DFT results

crystal  space group  functional  enthalpy of formation [eV/atom]  measured
wurtzite CdO  P63mc  DFT-HSE06  -1.02  CdO (monteponite, Fm-3m): formation enthalpy -61.7 kcal/mol (298 K)
gallium(II) telluride  P6<sub>3</sub>/mmc, no. 194  DFT-HSE06  -0.46  GaTe (C2/m): formation enthalpy -78.8 kJ/mol (298 K, calorimetry)
Cs<sub>3</sub>Au<sub>7</sub>  Cmmm, no. 65  DFT-r2SCAN  -0.31  -
CsScW<sub>2</sub>O<sub>8</sub>  P-3m1, no. 164  DFT-r2SCAN  -2.71  -
Ge<sub>2</sub>Te<sub>3</sub>  R-3c, no. 167  HSEsol  0.04  -
La<sub>3</sub>Rh<sub>7</sub>Pd<sub>2</sub>  R-3m, no. 166  DFT-r2SCAN  -0.60  -
α-magnesium pyrovanadate  -  DFT-r2SCAN  -2.78  Mg2V2O7 (phase not stated): formation enthalpy -2836 kJ/mol, or -2.672 eV/atom (298 K)
Mg<sub>4</sub>ZnSe<sub>5</sub>  R3m, no. 160  HSEsol  -1.29  -
Cd<sub>4</sub>O<sub>3</sub>S  I-42m, no. 121  DFT-r2SCAN  -1.05  -
LiSiBO4  I-4  r2SCAN+rVV10  -2.81  -
Ca2Au10Bi3  R3m  r2SCAN+rVV10  -0.33  -
La4Te3  I-43d  DFT-r2SCAN  -1.53  -